Computed values

formula, system, functional, surface-normal KE of SiCl at 145.93 fs [eV], surface-normal KE of SiCl at 179.79 fs [eV], surface-normal KE of SiCl at 214.77 fs [eV], surface-normal KE of SiCl at 253.08 fs [eV], surface-normal KE of SiCl at 292.35 fs [eV]
Cl-terminated Si(100)-(2×1) (one Cl per dimer atom), "recoil ejection of SiCl from the surface, kick 25° from the outward normal at a random open azimuth to the group SiCl as a whole, which has 3 Si-Si bonds to the surface and whose Si lies 1.94 Å below the highest atom, 1.18 nm² cell at 0 K, one trajectory after a recoil of 9.442 eV", r2SCAN molecular dynamics, 0.71, 0.63, 0.60, 0.58, 0.55